Task: estimate the transition-state theory on PBEsol with r2SCAN+rVV10's prefactor result for a single Fe atom adsorbed at a close-packed step of Ir(100) (remark: the same calculation in r2SCAN+rVV10 missed its lab check on barriers).
Answer: rate per path of descending the step by a hop (25 °C) 9.4e-11 s⁻¹, rate per path of descending the step by a hop (100 °C) 3.4e-06 s⁻¹, rate per path of descending the step by a hop (250 °C) 0.52 s⁻¹ and rate per path of descending the step by a hop (400 °C) 400 s⁻¹

Q: What does r2SCAN+rVV10 give for (001)-oriented polar orthorhombic ZrO$_2$ (space group Pca2_1) between short-circuited titanium-terminated TiN(111) electrodes (8 cation planes thick, rock-salt TiN strained to fit the film, abrupt single-domain model, polarization counted from cubic fluorite, with 1/2 O removed for each outermost cation at its top interface) (remark: not checked against measurements; a band edge is near the Fermi level in r2SCAN+rVV10, so carriers may spill into the film; electrons in the film probably pin an interface's barrier)?
A: The difference between the polarities in the two interfaces' mean electron barrier (polarized up minus down) is -0.17 eV.

Q: What does RPBE//rev-vdW-DF2 give for the reaction 1.723 W(s) + HCOOH(g) → 0.04255 W17O47(s) + WC(s) + H2(g) (remark: not checked against measurements)?
A: The electronic reaction energy is -1.79 eV, the reaction free energy with each gas at 1 bar (200 °C) is -1.64 eV, the reaction free energy with each gas at 1 bar (300 °C) is -1.56 eV and the reaction free energy with each gas at 1 bar (400 °C) is -1.49 eV.

Task: estimate the transition-state theory on r2SCAN+rVV10 result for the reaction Ta-N + H2 → Ta-H + H-N of one molecule with one Ta-N bond in amorphous Ta3N5 (at one 2.2 Å bond picked for a low transition state, with the attacked Ta bonded to 6 N, and the leaving N to 4 Ta at angles of 96°, 98° and 160° to the bond) (remark: not checked against measurements; a learned potential made the glass; may be several orders of magnitude too high; the search is unsure in glasses with a metal; the attacked bond doesn't fully break; no tunnelling or back reaction).
Answer: log10 of the rate constant in s⁻¹ (once the molecule is beside the bond, 25 °C) 7.0 and log10 of the rate per bond in s⁻¹ (in equilibrium with the gas at 1 bar, 25 °C) -8.6

Q: What does DFT (r2SCAN) give for a Ga atom (bonded to 4 O; to 5 O without the defect; 3.32 Å from the defect) at interstitial H (charge -1; as a hydroxyl; nearest metals Zn at 2.5 Å, Ga at 2.5 Å, Zn at 2.6 Å, Ga at 2.8 Å and Ga at 3.0 Å) in gallium zinc oxide (amorphous, 5 Ga per 1 Zn) (remark: not checked against measurements; a learned potential made the glass; metals trap two of the electrons; without the cell's charged background, about 0.2 eV higher per unit of positive charge; with the core hole its sign may differ)?
A: The initial-state Ga 1s binding-energy shift (relative to its element's mean in the defect-free film) is -0.68 eV and the initial-state Ga 1s binding-energy shift (relative to the same atom without the defect) is -0.44 eV.

Task: estimate the RPBE on r2SCAN geometries result for Cd migration by the vacancy mechanism in Ti5Si3 [P63/mcm] (on Ti's site, paired with a vacancy of Ti) (remark: not checked against measurements).
Answer: solute-vacancy binding energy (positive if they attract) 0.25 eV

Q: What does PBE0-D3(BJ)//ωB97X-D3(BJ) give for the gas-phase ion-pair formation e⁻ + AsCl2(OiPr) → AsCl(OiPr)⁺ + Cl⁻ + e⁻ (remark: not checked against measurements)?
A: The thermochemical threshold energy at 0 K is 7.42 eV.

Task: estimate the LC-ωPBE-D3(BJ)/SMD//B3LYP-D4 result for Si-O bond cleavage in SiF$_3$-OH by H$_3$PO$_4$ in aqueous solution (3 extra explicit H2O, [etchant] = 1 M, associative pathway) (remark: this method missed its lab check; no saddle was found, so a constrained structure stands in for it).
Answer: Gibbs energy of the third transition state relative to the separated reactants (Si-O breaks, 25 °C) 43.9 kJ/mol

Task: estimate the hybrid DFT (HSE06) result for the point defect $\mathrm{Co_{C}}$ in C [Fd-3m] (charge -2, spin 3/2, about Td symmetry, nucleus: C with 3 C at 1.49 Å and 1 Co at 1.78 Å, 1.78 Å from the atom with the most spin, mean of 4 alike).
Answer: principal ¹³C hyperfine value (smallest in size) 5.97 MHz, principal ¹³C hyperfine value (middle in size) -10.7 MHz, principal ¹³C hyperfine value (largest in size) -10.7 MHz and core-polarization part of the isotropic ¹³C hyperfine coupling -5.06 MHz

Q: What does DFT (r2SCAN) give for an O atom (bonded to 1 In, 1 Ga and 1 Zn; 3.21 Å from the defect) at interstitial H (charge +1; as a hydroxyl; nearest metals Ga at 2.6 Å, In at 2.7 Å, In at 2.7 Å, Zn at 3.2 Å and Ga at 3.2 Å) in amorphous In-Ga-Zn oxide (In:Ga:Zn = 2:3:1) (remark: not checked against measurements; a learned potential made the glass; includes a lasting rearrangement of the glass; without the cell's charged background, about 0.2 eV higher per unit of positive charge; with the core hole its sign may differ)?
A: The initial-state O 1s binding-energy shift (relative to its element's mean in the defect-free film) is -0.29 eV and the initial-state O 1s binding-energy shift (relative to the same atom without the defect) is -0.04 eV.

Task: estimate the DFT-PBEsol result for the band of the S-H stretch of weakly hydrogen-bonded SH2 bonded to Zn (the higher in wavenumber of 2 such; one mode per cell) at the reacting site before the step S-H* + HfCl4 → S-HfCl3* + HCl on H$_2$S/zb-ZnS(110) (one molecule per top-layer Zn, 1/3 dissociated into SH and H) (cell area 1.2 nm²) (remark: not checked against measurements).
Answer: infrared intensity (per cell, field normal to the surface) 0.2 km/mol

Task: estimate the r2SCAN+rVV10 result for the band of the O-H stretch of hydrogen-bonded OH bonded to two Hf (one mode per cell) at the reacting site before the step O-H* + GaEt3 → O-GaEt2* + C2H6 on hydroxylated (-111) surface of monoclinic HfO$_2$ with 2.3 terminal OH/nm² and 2.3 bridging OH/nm² (cell area 1.3 nm²) (remark: such values missed their lab check in r2SCAN+rVV10).
Answer: harmonic wavenumber 3112 cm-1 and harmonic wavenumber with D in place of H 2270 cm-1

Q: What does harmonic transition-state theory on r2SCAN+rVV10//rev-vdW-DF2 give for the surface step RuHCl(CO)$_3$* + H* → RuCl(CO)$_3$* + H$_2$* on the Al/Ru-terminated (110) face of RuAl (remark: the same calculation in rev-vdW-DF2 missed its lab check on barriers; only an estimate, as no saddle converged; the slab's lower magnetic state isn't used)?
A: The log10 of the forward rate constant in s⁻¹ (200 °C, per site at unit coverages) is -2.0, the log10 of the forward rate constant in s⁻¹ (300 °C, per site at unit coverages) is 1.0, the log10 of the forward rate constant in s⁻¹ (400 °C, per site at unit coverages) is 3.0 and the log10 of the backward rate constant in s⁻¹ (300 °C, per site at unit coverages) is 0.3.

Q: What does LAK on r2SCAN geometries give for an O atom (bonded to 1 In, 1 Ga and 1 Zn; to 2 In, 1 Ga and 1 Zn without the defect; 3.67 Å from the defect) at an O vacancy (charge +2; the missing O was bonded to 3 In and 1 Zn; nearest metals Zn at 2.1 Å, In at 2.2 Å, In at 2.4 Å, In at 2.6 Å and In at 3.5 Å) in amorphous phase of In-Ga-Zn-O with 2:1:3 cation stoichiometry (remark: such values missed their lab check; a learned potential made the glass; includes a lasting rearrangement of the glass)?
A: The quadrupole coupling C_Q of ¹⁷O is 4.64 MHz.

Q: What does HISS give for interstitial nitrogen near the interface between amorphous Al$_2$O$_3$ and the underlying amorphous InGaZnO$_4$ (1.1 Å into the amorphous InGaZnO4 from interface 1, bonded to 1 Ga + 2 O at charge +3, bonded to 1 Al + 1 Ga + 1 O + 1 Zn at charge -1) (remark: one site in one model; the glass itself may hold the carrier; not converged with the cell's size; the same calculation in HSE06 missed its lab check)?
A: The transition level above valence band of amorphous InGaZnO4 (+3/+1) is 2.69 eV.

Task: estimate the DFT (r2SCAN) result for vanadium interstitial migration in argutite (GeO$_2$) (path: the lowest for long-range travel along one line, charge +3) (remark: not checked against measurements).
Answer: migration barrier 0.74 eV and migration volume (positive if pressure raises the barrier) 1.0 Å³

Task: estimate the optB86b-vdW on r2SCAN geometries result for the point defect $\mathrm{Hf_{Si}}$ in MoSi$_2$ [I4/mmm] (remark: not checked against measurements; may not be converged with the cell's size).
Answer: solution energy (against bulk Hf and bulk Si) 1.59 eV

Q: What does PBEsol on HSE06 geometries give for the point defect $\mathrm{Y_{Sn}}$ in rutile SnO$_2$ [P4$_2$/mnm] (charge 0, spin 1/2, about Cs symmetry, nucleus: Y with 6 O at 2.13 to 2.38 Å, part of the defect, 2.38 Å from the atom with the most spin)?
A: The net spin on the atom (in its Voronoi cell) is -0.005 electrons.

Q: What does BEEF-vdW on rev-vdW-DF2 geometries give for an ordered monolayer of the sulfonic acid C12H26O3S (R-SO3H → RSO3* + H*, R = dodecyl, H* on a surface anion) on bare tetragonal SrTiO3(001), TiO2-ended (remark: this kind of calculation missed its lab check)?
A: The packing density with the lowest energy per molecule (out of 2.2, 3.3 and 4.95) is 3.30 molecules/nm².

Q: What does r2SCAN+rVV10 give for the etch step (*Ge)(*GeH)2GeH + H(g) → Ge-H-Ge, with the radical bridging the two atoms whose bond has parted (H• breaking the Ge-Ge chain bond) on H-terminated Ge(110) (one H per surface Ge atom) (1.36 nm² surface cell) (remark: its k-points omit Γ, so the gap may be too wide)?
A: The highest occupied level of the slab (before the step, relative to vacuum) is -4.97 eV, the lowest unoccupied level of the slab (before the step, relative to vacuum) is -2.84 eV, the highest occupied level of the slab (after the step, with any gaseous product gone, relative to vacuum) is -4.22 eV and the lowest unoccupied level of the slab (after the step, with any gaseous product gone, relative to vacuum) is -3.50 eV.

Q: What does PBEsol on rescaled r2SCAN geometries give for one Cl atom captured by the Al monovacancy in NbAl$_3$ [I4/mmm] (lowest-energy Al site, Cl coordinated by 4 Nb and 8 Al, vacancy formation energy included, Cl from HCl releasing H$_2$, Al referenced to the pure element) (remark: not checked against measurements)?
A: The solution energy (without zero-point energy) is 3.58 eV and the solution energy (with zero-point energy from r2SCAN) is 3.56 eV.

Task: estimate the r2SCAN+rVV10 on rev-vdW-DF2 geometries result for an ordered monolayer of the carboxylic acid C9H18O2 (R-COOH → RCOO* + ½ H2, R = octyl) on bare WC(0001), ending in W (4.55 molecules per nm², 1 per cell) (remark: not checked against measurements; a carboxylate has bent over, and binds through its carbon too).
Answer: reaction energy per molecule (from the uncoated surface and the gas, negative if favourable) -2.66 eV

Q: What does hybrid DFT (HSE06) give for a gallium dangling bond back-bonded to three N atoms with an S atom added, near the interface of SiO$_2$ on the polar faces of GaN (0.7 Å inside GaN from interface 1, SiO$_2$/GaN on the (0001) Ga face) (remark: one site in one model; the passivant also bonds to other atoms)?
A: The net spin moment (charge state -1) is 0.00 μB, the length of the S atom's shortest bond, to Ga (charge state -1) is 2.311 Å and the intrinsic atomic orbital (IAO) charge of the S atom (charge state -1) is -0.21 e.

Q: What does PBEsol ΔSCF on r2SCAN+rVV10 geometries give for an F atom (bonded to 2 In of the surface) of reacted ClF3 (split into Cl (on As and In), F (on Ga), F (on In) and F (on Ga and In)) on bare (110) face of In$_{0.5}$Ga$_{0.5}$As (adsorbed at an areal density of 0.69/nm²) (remark: not checked against measurements; the alloy is an ordered stand-in; other products may be lower)?
A: The core-level F 1s binding-energy shift (relative to F bonded to Cl in gaseous ClF3, a mean over 3 such atoms) is -4.31 eV.

Q: What does DFT (r2SCAN) give for the point defect $\mathrm{Mn_{i}}$ in cubic BAs [F-43m]?
A: The distance from the Mn atom to its nearest neighbour, B (charge +2) is 2.12 Å and the distance from the Mn atom to its nearest neighbour, B (charge +1) is 2.10 Å.

Task: estimate the r2SCAN molecular dynamics result for the recoil ejection of O from the surface of monolayer of MoS2, then modified (S replaced by 2 O: 2.9 per nm²) (PKA: outermost O with 1 O–Mo bond to the surface, E$_{PKA}$ = 7.327 eV, direction: outward normal, cell: 1.40 nm², temperature: 0 K, one trajectory).
Answer: magnetic moment within the O's atomic spheres (at 6.16 fs) 0.71 μB, magnetic moment within the O's atomic spheres (at 14.32 fs) 1.07 μB, magnetic moment within the O's atomic spheres (at 25.3 fs) 1.26 μB, magnetic moment within the O's atomic spheres (at 39.79 fs) 1.37 μB and magnetic moment within the O's atomic spheres (at 60.45 fs) 1.47 μB

Q: What does DFT (r2SCAN) give for a Ga atom (bonded to 4 O; 2.42 Å from the defect) at interstitial H (charge +1; as a hydroxyl; nearest metals Ga at 2.4 Å, Zn at 2.4 Å, Zn at 2.5 Å, Zn at 2.9 Å and Zn at 3.0 Å) in gallium zinc oxide (amorphous, 1 Ga per 2 Zn) (remark: not checked against measurements; a learned potential made the glass; includes a lasting rearrangement of the glass; without the cell's charged background, about 0.2 eV higher per unit of positive charge; with the core hole its sign may differ)?
A: The initial-state Ga 1s binding-energy shift (relative to its element's mean in the defect-free film) is 0.44 eV and the initial-state Ga 1s binding-energy shift (relative to the same atom without the defect) is 0.28 eV.

Task: estimate the PBEsol ΔSCF on r2SCAN+rVV10 geometries result for a Ta atom (bonded to 5 Cl, and to 2 N of the surface) of intact adsorbed TaCl5 on bare (10-10) face of GaN (adsorbed at an areal density of 1.01/nm²) (remark: its lab check passed, but had no case like this; partly dissociated, with a bond stretched by over 18%; its calibration, in a metal, may not carry over; less sure, as electrons probably drifted into a level that the hole pulls down; less sure for a transition metal in a compound).
Answer: core-level Ta 4f7/2 binding energy (from the vacuum level of the adsorbate-free surface, calibrated to one measured line) 30.86 eV

Task: estimate the r2SCAN+rVV10 on rev-vdW-DF2 geometries result for an ordered monolayer of the phosphonic acid C4H11O3P (R-PO(OH)2 → RPO3H* + ½ H2, R = butyl) on bare CoSi2(111), ending in a Si-Co-Si trilayer (3.28 molecules per nm², 2 per cell) (remark: not checked against measurements; a proton has passed between the heads, so the equation gives their average form; includes a rearrangement of the surface).
Answer: reaction energy per molecule (from the uncoated surface and the gas, negative if favourable) -2.61 eV

Q: What does DD-r2SCAN give for the point defect $\mathrm{N_{O}}$ in zircon-type ZrSiO$_4$ (net magnetization 2 μB (q = +3), 1 μB (q = +2), metastable geometry for q = +2) (remark: one charge is never the lowest (negative U); the same atoms are lower as another defect; such values missed their lab check)?
A: The vertical emission energy if radiative (electron capture at charge +3) is 3.22 eV, the vertical photoionization energy (electron release from charge +2) is 6.98 eV, the vertical emission energy if radiative (hole capture at charge +2) is 0.70 eV and the vertical photoionization energy (hole release from charge +3) is 4.46 eV.

Task: estimate the hybrid DFT (HSE06) result for the $\mathrm{Sc_{Al}}$–$\mathrm{V_{N}}$ complex in wurtzite AlN [P6$_3$mc] (charge +2, spin 1/2, about Cs symmetry, nucleus: Al with 3 N at 1.82 to 1.84 Å, 3.25 Å from the atom with the most spin, mean of 2 alike).
Answer: quadrupole coupling eQVzz/h of ²⁷Al 23.8 MHz, field-gradient asymmetry η 0.17, net spin on the atom (in its Voronoi cell) 0.211 electrons, net s spin on the atom (in its PAW sphere) 0.006 electrons, net p spin on the atom (in its PAW sphere) 0.028 electrons and net d spin on the atom (in its PAW sphere) 0.009 electrons

Q: What does PBEsol ΔSCF on r2SCAN+rVV10 geometries give for a Cl atom (bonded to W, and to 2 Rh of the surface; one of 2 alike) of intact adsorbed WCl6 on bare Rh(111) surface (adsorbed at an areal density of 1.01/nm²) (remark: its lab check passed, but had no case like this; at best metastable, as a reacted form is lower)?
A: The core-level Cl 2p3/2 binding energy (from the Fermi level, calibrated to one measured line) is 199.16 eV.